Calculated properties

* orthorhombic RbMnZrS₃ (#63): r2SCAN meta-GGA V/N 23.7 Å^3/atom
* triclinic C₈H₂₂MnSi₂ (#2): r2SCAN+rVV10 stiffness coefficient c45 0.3 GPa, stiffness coefficient c46 0.2 GPa, stiffness coefficient c56 1.4 GPa
* Rb3HIBr (C2/m): r2SCAN+rVV10 electron effective mass m_e* along the b direction 0.43 m_0, c-axis electron effective mass 0.47 m_0, conduction-band effective mass along the bc-plane normal 16 m_0
* triclinic PbRh₂(SeO₃)₄ (#1): r2SCAN meta-GGA Se 4p PDOS per atom integrated over occupied states 2.1, selenium 4p band centre (filled states only, valence band top at zero) -5.92 eV, O 2p PDOS per atom integrated over occupied states 4.7, oxygen 2p band centre (filled states only, valence band top at zero) -4.08 eV
* La3Ir2Pt2Si4 (Immm): r2SCAN meta-GGA stiffness coefficient c44 63.7 GPa, stiffness coefficient c55 59.9 GPa, stiffness coefficient c66 76.7 GPa
* orthorhombic Y₅Sn₂Si₂ (#64): r2SCAN meta-GGA stiffness coefficient c44 26.0 GPa, stiffness coefficient c55 42.3 GPa, stiffness coefficient c66 14.6 GPa
* La3Ti2O4N3 (I-4m2): r2SCAN meta-GGA average QTAIM atomic volume of La 18.3 Å3, average QTAIM atomic volume of Ti 7.0 Å3, average QTAIM atomic volume of O 13.0 Å3, average QTAIM atomic volume of N 12.9 Å3
* monoclinic Rb₂CuZn₃F₁₂ (#11): r2SCAN meta-GGA D(E_F) 0.26 per eV per atom
* CsSi (I41/acd): r2SCAN meta-GGA energy separation ΔE to the next valence band 0.00 eV
* rhombohedral Sr₂Au₁₂Zn₅ (#166): r2SCAN meta-GGA σ_abs/V for a small spherical nanoparticle in water at λ = 400–700 nm 29 μm²/μm³, σ_abs/V for a small spherical nanoparticle in water at λ = 700–1350 nm 2.3 μm²/μm³
* triclinic LaAu₈Al₂ (#2): r2SCAN meta-GGA stiffness coefficient c44 24.5 GPa, stiffness coefficient c55 27.2 GPa, stiffness coefficient c66 34.0 GPa, stiffness coefficient c14 8.9 GPa, stiffness coefficient c15 6.7 GPa, stiffness coefficient c16 2.8 GPa
* C4H6N14Ni (P-1): r2SCAN+rVV10 m_e* (15° from [101̄]) 9.9 m_0, m_e* (19° from [100]) 21 m_0
* hexagonal Mg₅Ni₉P₇ (#174): r2SCAN meta-GGA σ_abs/V for a small spherical nanoparticle in water at λ = 400–700 nm 17 μm²/μm³, σ_abs/V for a small spherical nanoparticle in water at λ = 700–1350 nm 6.1 μm²/μm³
* orthorhombic Sc₂ZrRu (#71): r2SCAN meta-GGA size of the Zr NMR quadrupolar coupling C_Q 23.6 MHz, highest nuclear quadrupole resonance frequency of zirconium 6.48 MHz, electric field gradient V_zz at Ru -6.58 ×10²¹ V/m², quadrupole asymmetry parameter for ruthenium 0.95, size of the Ru NMR quadrupolar coupling C_Q 73.2 MHz, highest nuclear quadrupole resonance frequency of ruthenium 19.5 MHz
* hexagonal Sc₃RhGa₅ (#189): r2SCAN meta-GGA V/N 17.3 Å^3/atom
* monoclinic Rb₂BaNpTe₄ (#10): r2SCAN+rVV10 average QTAIM atomic volume of Rb 31.1 Å3, average QTAIM atomic volume of Ba 29.0 Å3, average QTAIM atomic volume of Np 23.4 Å3, average QTAIM atomic volume of Te 54.1 Å3
* tetragonal ZrRuPtIn (#119): r2SCAN meta-GGA D(E_F) 0.25 per eV per atom
* orthorhombic Pb₆WO₆(BO₃)₂ (#63): r2SCAN+SOC electronic band gap at the r2SCAN+SOC level 2.54 eV
* tetragonal PrMn₄Al₈ (#139): r2SCAN meta-GGA ΔH_f -0.35 eV atom⁻¹
* monoclinic Ba₂GeSi₃O₁₀ (#4): r2SCAN meta-GGA m_e* (28° from [101̄]) 0.51 m_0, electron effective mass m_e* along the b direction 0.53 m_0, electron effective mass along [101] 0.53 m_0
* BaNi3Si2 (P63/mmc): r2SCAN meta-GGA partial DOS of Ba 5d states at E_F per eV and Ba atom 0.59, partial DOS of Ni 3d states at E_F per eV and Ni atom 0.60, partial DOS of Si 3p states at E_F per eV and Si atom 0.37
* orthorhombic La₃GeSi (#59): r2SCAN meta-GGA ω_p 2.42 eV, v_F,rms 3.05 ×10⁵ m/s, product of electrical resistivity ρ and carrier mean free path λ 28.6 ×10⁻¹⁶ Ω m², minimum plasma frequency 1.82 eV, plasma frequency along the direction where it is highest 2.85 eV, electrical resistivity times electron mean free path (ρ·λ) for transport along the best axis 21.4 ×10⁻¹⁶ Ω m²
* tetragonal Ti₄VSi₃ (#140): r2SCAN meta-GGA size of the V NMR quadrupolar coupling C_Q 4.34 MHz, highest nuclear quadrupole resonance frequency of vanadium 0.931 MHz
* orthorhombic NbNi₂Pd (#59): r2SCAN meta-GGA (remark: metallic, and in good metals electrons carry most of the heat) B/G ratio 3.23, compressional wave velocity 5.62 km/s, v_t 2.63 km/s, v_m 2.96 km/s, Debye temperature (Θ_D) 374 K, glass limit of κ_lat 1.1 W/mK
* LaMn4S8 (R-3m): r2SCAN meta-GGA centre of gravity of the occupied S 3p states with respect to the Fermi energy -3.50 eV
* orthorhombic SrHg₂ (#74): r2SCAN meta-GGA partial DOS of Sr 4d states at E_F per eV and Sr atom 0.78, partial DOS of Hg 5d states at E_F per eV and Hg atom 0.009
* orthorhombic MgScGaO₄ (#74): r2SCAN meta-GGA B/G ratio 1.91, compressional wave velocity 8.33 km/s, v_t 4.62 km/s, v_m 5.15 km/s, Debye temperature (Θ_D) 692 K, glass limit of κ_lat 2.0 W/mK
* tetragonal CaNiIrP₂ (#119): r2SCAN meta-GGA ω_p 3.46 eV, v_F,rms 3.37 ×10⁵ m/s, product of electrical resistivity ρ and carrier mean free path λ 16.3 ×10⁻¹⁶ Ω m², minimum plasma frequency 3.04 eV, plasma frequency along the direction where it is highest 4.18 eV, electrical resistivity times electron mean free path (ρ·λ) for transport along the best axis 11.6 ×10⁻¹⁶ Ω m²
* tetragonal SrPt₂ZnAl (#119): r2SCAN meta-GGA electric field gradient V_zz at Sr 5.26 ×10²¹ V/m², quadrupole asymmetry parameter for strontium 0.00, size of the Sr NMR quadrupolar coupling C_Q 38.8 MHz, highest nuclear quadrupole resonance frequency of strontium 6.46 MHz, electric field gradient V_zz at Zn 1.91 ×10²¹ V/m², quadrupole asymmetry parameter for zinc 0.00
* monoclinic RbMnPO₄ (#4): r2SCAN+U splitting between the top valence band and the next same-spin band 0.38 eV
* monoclinic KLiFeCl₅ (#15): r2SCAN+U+rVV10 NN Fe–Cl separation 2.21 Å, NN Li–Cl separation 2.28 Å, NN K–Cl separation 3.02 Å
* tetragonal Ca₂LaSiN (#123): r2SCAN meta-GGA solar absorptance α_s (opaque) 64 %, T_vis of a 10 nm film 41 %, hyperbolic bandwidth 0.00 eV, mean ε2 over 800–2500 nm (interband only, no Drude term) 8.8